| Crystal | Symmetry | Case | Theory | Remark | Result |
|---|---|---|---|---|---|
| otherwise clean (110)-oriented GaSb surface | - | reaction H2(g) + Cl* → H* + HCl(g) (exchange with a surface group; the molecule's H atom bonds to the surface group's Cl atom, and the rest of the molecule stays on the surface) at a surface Ga atom, adjacent Sb-H group, surface supercell of 1.58 nm² | transition-state theory on rev-vdW-DF2//r²SCAN+rVV10 | not checked against measurements; the products lie above the transition state | common logarithm of the barrier-crossing frequency per free site, in s⁻¹, from the gas at 1 Torr and 400 °C -3.2; common logarithm of the barrier-crossing frequency per free site, in s⁻¹, from the gas at 1 Torr and 550 °C -2.0; common logarithm of the barrier-crossing frequency per free site, in s⁻¹, from the gas at 1 Torr and 700 °C -1.2 |
| TiSi₂ | #70 | freestanding 2.98-nm-thick (001)-oriented thin film, axes a, b, c in increasing length, film of 14 atomic layers with an ordered N adsorbate layer of 5.1 atoms per nm² on top, conduction along [100] at 300 K | r²SCAN | not checked against measurements; magnetic here, unlike the bulk, perhaps spuriously; functionals differ widely on its moments | ballistic electrical conductance per unit transverse length 20.2 G₀/nm; ballistic Landauer conductance per cross-sectional area G/A 0.524 ×10¹⁵ S/m²; (G_bal/A)/(G_bal/A)_bulk 0.782; conductivity relative to bulk at the same constant relaxation time 0.605; percentage of ballistic conductance carried by majority-spin electrons 52 %; ballistic conductance normalized to the clean-film value in the same crystallographic direction 0.961 |
| the gas-phase dissociative ionization e⁻ + Cu(nacnac)(PF3) → Cu(PF3)⁺ + nacnac + 2 e⁻ | - | nacnac: N,N'-dimethyl-2,4-pentanediiminato | PBE0-D3(BJ)//ωB97X-D3(BJ) | not checked against measurements | 0 K thermochemical threshold energy 10.89 eV |
| amorphous InGaZnO₄ with a surface OH density of 6.9 nm⁻² | - | band of the Si-H stretch of SiH2 bonded to N and O (the lower in wavenumber of 2 such; one mode per cell) at the reacting site before the step O-SiH2(NEt2)* + H2O → O-SiH2(OH)* + HNEt2 (earlier: SiH2(NEt2)2 binds at O-H and loses NEt2 as HNEt2), cell covering 1.2 square nanometres | PBEsol | not checked against measurements; one small patch, and a learned potential made the glass | infrared intensity I⊥ (per cell, field perpendicular to the surface plane) 39 km/mol |
| baddeleyite-type HfO₂ | - | H interstitial complexed with Hf-site In, M_tot = 1 μ_B at q = -1, M_tot = 0 μ_B at q = -2, metastable state at q = -1 | r²SCAN | one charge is never the lowest (negative U); the pair isn't bound at some charges; from an extrapolated curve; such barriers missed their lab check, and real ones can be far lower | classical activation energy for electron capture at charge -1, from the CC diagram 0.01 eV |
| substitutional Zr at the Ti site 4.2 Å below the Al-terminated γ-TiAl(110) surface | - | 4-atom cell indexing | BEEF-vdW on rescaled rev-vdW-DF2 geometries | the same calculation in rev-vdW-DF2 missed its lab check on pure metals | substitutional formation energy E_form (Zr supplied by solid zirconium, Ti removed to solid titanium) 0.11 eV |
| beta-Ga₂O₃ | - | Ga-site Zr complexed with Ga-site Fe, charge +1, spin 5/2, on the Ga site with 6 O at a mean 2.00 Å and the Ga site with 6 O at a mean 2.00 Å, about C1 symmetry, nucleus: O with 2 Ga at 1.84 Å and 1 Fe at 1.96 Å, 1.96 Å from the atom with the most spin | HSE06 | - | ¹⁷O Fermi contact term -15.6 MHz; anisotropic ¹⁷O hyperfine coupling constant b (A∥ = a + 2b) -1.83 MHz; quadrupolar coupling constant χ of oxygen-17 6.00 MHz; asymmetry parameter η 0.15; Voronoi atomic spin population ρ 0.111 electrons; s contribution to the site's PAW-sphere spin magnetisation 0.009 electrons |
| 2H-WSe₂ (P63/mmc) doped on the W site to Ti/(Ti + W) = 12.5% (2.0×10²¹ cm⁻³) | - | layered bulk crystal, periodic neutral dopants, pristine r2SCAN+rVV10 cell, no SOC | HSE06 on r²SCAN+rVV10 geometries | not checked against measurements | energy of the conduction valley at 0.25 along K→H above the CBM, undoped host 0.259 eV; doping-induced change in the energy of the electron valley at 0.25 along the K→H line above the conduction band edge 0.000 eV; depth of the K hole valley below the top of the valence band in the undoped host 0.192 eV |
| Si-Si bond breaking by HF in the presence of H₃O⁺ in water for silicon modeled as a SiH(OH)₂-SiH₃ cluster | - | extra explicit H2O: 3, etchant: 1 mol/L, preassociated, mechanism: associative | r²SCAN-D4/SMD//B3LYP-D4 | this method missed its lab check; the change with temperature is unreliable | common logarithm of the transition-state theory (TST) rate per bond per second with 1 molar pre-associated etchant at 80 °C -3.4 |
| P-doped ZnSe (F-43m, 6.9×10²⁰ cm⁻³, 3.12% of Se sites substituted) | - | periodic dopants in charge state q = 0, undoped lattice parameters from r2SCAN, w/o SOC | HSE06 on r²SCAN geometries | this method missed its lab check | calculated Eg(doped) − Eg(undoped), taken between host-like band edges -0.076 eV |
| C-type Y₂O₃ | - | Y-site Si complexed with Y-site Ge, charge -2, C1 symmetry, local vibrational mode: the 2nd highest of 3, mainly a stretch of O-Si | PBEsol at r²SCAN's lattice | its lab check passed, but had no case like this | harmonic vibrational frequency 733 cm⁻¹ |
| a-InGaZnO (In:Ga:Zn = 2:1:3) | - | Ga atom (bonded to 4 O at 1.82 to 1.89 Å), non-defective cell, melt-quench realization 4 | HSE06 on r²SCAN geometries | such values missed their lab check; a learned potential made the glass | ⁷¹Ga QCC (C_Q) 18.9 MHz |
| aqueous conversion of [Pb(C2H4NO2)(OH)(H2O)] (distorted seesaw, singlet, ligand bound by 1 amine N and 1 carboxyl O) to [Pb(C2H4NO2)(OH)(H2O)2] (seesaw, singlet, ligand bound by 1 carboxyl O) | - | balanced by liquid water; ligand, in any protonation state: glycinate | PBE0-D3(BJ)/SMD//B3LYP-D4 with no outer waters | not checked against measurements | standard Gibbs energy difference (products − reactants) at 25 °C 30.9 kJ/mol |
| single silicon atom on the (211) face of tungsten | - | - | PBEsol | - | place-exchange energy with a surface atom 1.030 eV |
| BAs | #216 | substitutional Au on the B site at the As-core 30° Shockley partial, Burgers vector 1/6⟨112⟩, line along ⟨110⟩, glide plane (111), core structure: glide set, with its core atoms paired along the line, one defect per 13.5 Å of line | HSE06 on r²SCAN geometries | not checked against measurements | most stable charge state at the dislocation core with the Fermi level at mid-gap 0.00 e; most stable charge state in the bulk with the Fermi level at mid-gap -1 e; charge transition level ε(0/-2) at the dislocation core, relative to the bulk VBM 0.95 eV; bulk defect level (+1/0) above Ev 0.21 eV; bulk defect level (0/-1) above Ev 0.70 eV; bulk defect level (-1/-2) above Ev 1.36 eV |
| ferroelectric LiNbO3 | R3c | interstitial Pt | r²SCAN | the guest may have taken a host atom's site | Q_Bader(Pt), q = +6 1.96 e; Q_Bader(Pt), q = +5 1.82 e; Q_Bader(Pt), q = +4 1.62 e; Q_Bader(Pt), q = +2 0.94 e; Q_Bader(Pt), q = 0 0.22 e |
| amorphous ternary oxide containing indium and zinc in a mole ratio of 2 to 1 | - | Zn atom (bonded to 4 O; to 5 O without the defect; 3.04 Å from the defect) at an O vacancy with one H 3.7 Å away (charge -1; as H on metal; the missing O was bonded to 1 In and 2 Zn; the metals nearest to the vacant site are Zn at 1.7 Å, In at 1.8 Å, Zn at 1.8 Å, Zn at 3.0 Å and In at 3.4 Å) | HSE06 on r²SCAN geometries | such values missed their lab check; a learned potential made the glass; it may ionize in a larger cell; metals trap two of the electrons, and in HSE06 such forms are almost never as stable as charge +1 | ⁶⁷Zn NQCC (C_Q) -29.3 MHz |
| Ga dangling bond (backed by three N) after H addition, near the interface of Si₃N₄ on the polar faces of GaN | - | 0.6 Å into the GaN from its (0001) gallium-face interface with Si₃N₄ (interface 1) | HSE06 | one site in one model; a lower structure may be missing; the passivant doesn't stay bonded at the defect; a form with H as a separate proton is probably lower; the defect moves or rebonds away from this site; not checked against measurements | energy required to remove the H atom to a free neutral atom at fixed defect charge -1 1.30 eV |
| amorphous ternary oxide containing indium and gallium in a mole ratio of 2 to 1 | - | Ga atom (bonded to 6 O; 3.94 Å from the defect) at interstitial H (charge -1; as H on metal; nearest metals In at 1.9 Å, In at 1.9 Å, Ga at 2.6 Å, In at 3.2 Å and Ga at 3.3 Å) | r²SCAN | not checked against measurements; a learned potential made the glass; usually not the lowest form at this charge; includes a lasting rearrangement of the glass; without the cell's charged background, about 0.2 eV higher per unit of positive charge; with the core hole its sign may differ | initial-state contribution to the Ga 1s binding energy shift from the average over Ga atoms in the defect-free film -0.31 eV; Ga 1s binding energy shift without final-state effects, relative to the same atom in the absence of the defect -0.01 eV |
| Si₃₂C₁₆O₄₈H₃₂ model of organosilicate glass (SiCOH) in which one bridge in four is CH₂ | - | reaction Si-C + H2S → Si-SH + H-C of one molecule with one Si-C bond, unreacted host alone, ahead of attack on Si (linked to 2 O, 2 C) with C leaving (linked to 2 H, 2 Si, at 110°/110°/111° to the bond), for one representative linkage of 1.85 Å | r²SCAN+rVV10 | the glass is a bond-switching model | attacked-Si Bader charge 3.03 e; leaving C Bader charge -1.45 e |
| Ir(111) (clean surface) | - | C atom (bonded to 2 H and 2 C; one of 5 alike) of intact adsorbed (1,5-cyclooctadiene)(ethylcyclopentadienyl)iridium, coverage = 0.63/nm2 | r²SCAN ΔSCF on r²SCAN+rVV10 geometries | its lab check passed, but had no case like this; partly dissociated, with a bond stretched by over 18% | C 1s core-level binding energy (CLBE, Fermi-level reference, aligned to one measured peak) 284.08 eV |
| single carbon atom on the (100) face of rhodium | - | - | r²SCAN+rVV10 | this method missed its lab check on barriers; the program warned about an electronic state | Ea for hopping along the fast-diffusion direction 1.432 eV |
| orthorhombic Sb₂Se₃ | - | Sb-site Ta, 4c Wyckoff site, 5 Se neighbors, mean distance 2.84 Å | r²SCAN+rVV10 | this charge state isn't settled | closest tantalum–selenium distance, charge state +2 2.35 Å; off-center distance of the Ta dopant, charge state +2 0.62 Å; closest tantalum–selenium distance, charge state +1 2.56 Å; off-center distance of the Ta dopant, charge state +1 0.29 Å; closest tantalum–selenium distance, charge state -2 2.36 Å; off-center distance of the Ta dopant, charge state -2 0.69 Å |
| amorphous In-Ga oxide (In:Ga = 1:2) | - | Ga atom (bonded to 4 O; 3.96 Å from the defect) at interstitial H (charge +1; as a hydroxyl; nearest metals Ga at 2.4 Å, In at 2.6 Å, In at 2.7 Å, In at 3.0 Å and Ga at 3.1 Å) | r²SCAN | such values missed their lab check; a learned potential made the glass | ⁷¹Ga QCC (C_Q) 10.7 MHz; electric field gradient asymmetry parameter 0.77 |
| monoclinic ZrO2 | P21/c | Ir on Zr's site, charge -2, spin 1/2, about C1 symmetry, nucleus: O with 1 Ir at 1.99 Å and 3 Zr at 2.12 to 2.28 Å, 1.99 Å from the atom with the most spin | HSE06 | this charge is never the stable one | Np↑ − Np↓ in the atom's PAW sphere 0.035 electrons |
| Ge(111) terminated by one H atom per outermost Ge atom | - | reaction Ge-H* + WF6 → Ge-WF5* + HF (ligand exchange on a hydrogen-ended surface), cell cross-section 1.25 nm² parallel to the surface | HSE06-D3(BJ)//r²SCAN+rVV10 | not checked against measurements | energy of reaction between isolated reactants and isolated products 0.57 eV; energy of reaction from isolated reactants to adsorbed products, before any product desorbs 0.53 eV; desorption energy of the gaseous product 0.04 eV |
| a-InGaZnO (In:Ga:Zn = 10:1:1) | - | O atom (bonded to 4 In; 3.84 Å from the defect) at an O vacancy holding one H (charge -1; as H on metal; the missing O was bonded to 2 In and 1 Ga; nearest metals In at 1.6 Å, In at 2.1 Å, Ga at 2.4 Å, Zn at 3.6 Å and In at 3.9 Å) | LAK on r²SCAN geometries | such values missed their lab check; a learned potential made the glass; it may ionize in a larger cell; metals trap two of the electrons, and in HSE06 such forms are almost never as stable as charge +1 | ¹⁷O quadrupole coupling constant (C_Q) 1.84 MHz |
| gas-phase insertion reaction of SiHCl with SiBr₄ giving SiHBrClSiBr₃ | - | - | transition-state theory with Eckart tunneling on CCSD(T)//ωB97X-D3(BJ) | the same calculation in ωB97M-V missed its lab check on rates; may be far slower at low pressure; its basis overbinds saddles with such heavy atoms, so the barrier is probably too low | decadic logarithm of the reaction rate constant in cm³ per molecule per second at 100 °C in the high-pressure limit -16.4; decadic logarithm of the reaction rate constant in cm³ per molecule per second at 200 °C in the high-pressure limit -16.0; decadic logarithm of the reaction rate constant in cm³ per molecule per second at 300 °C in the high-pressure limit -15.6; decadic logarithm of the reaction rate constant in cm³ per molecule per second at 400 °C in the high-pressure limit -15.4 |
| amorphous In-Ga oxide (In:Ga = 1:5) | - | O atom (bonded to 3 Ga; 2.77 Å from the defect) at an O vacancy (charge 0; the missing O was bonded to 3 Ga; nearest metals Ga at 1.5 Å, Ga at 1.7 Å, Ga at 1.9 Å, Ga at 3.6 Å and Ga at 3.6 Å) | LAK on r²SCAN geometries | such values missed their lab check; a learned potential made the glass; the sign means little, as η is near 1 | ¹⁷O quadrupole coupling constant (C_Q) 4.11 MHz |
| SiO2 on Si0.75Ge0.25(110) strained to Si | - | Si dangling bond (backed by three Si, a centre of the Pb family) near the interface, 0.7 Å into the Si0.75Ge0.25 from interface 2, total charge 0, reaction: Si-H + H′2 → Si-H′ + HH′ | r²SCAN+rVV10 | one path at one site in one model; the same calculation in HSE06 missed its lab check | IS energy vs. isolated neutral passivated site + H₂(g) 0.50 eV; ETS − [E(neutral passivated site) + E(H₂, gas)] 2.89 eV; final-state energy EFS measured from the neutral passivated site and gas-phase H₂ at infinite separation 0.50 eV |
| unmodified platinum (111) | - | ordered monolayer of the phosphonic acid C6H7O3P (R-PO(OH)2 → RPO3H* + ½ H2, R = phenyl), 5 molecules/nm², 2 per cell | rev-vdW-DF2 | includes a rearrangement of the surface | mean number of adsorbate–substrate bonds 2 per molecule; mean O_ads–Pt_surf bond length 2.20 Å |
| a-InGaZnO (In:Ga:Zn = 5:1:6) | - | O atom (bonded to 1 In, 1 Ga and 2 Zn; 3.81 Å from the defect) at interstitial H (charge +1; as a hydroxyl; nearest metals In at 2.5 Å, In at 2.6 Å, In at 2.7 Å, Ga at 2.7 Å and Zn at 3.0 Å) | HSE06 on r²SCAN geometries | such values missed their lab check; a learned potential made the glass | ¹⁷O quadrupole coupling constant (C_Q) 2.08 MHz |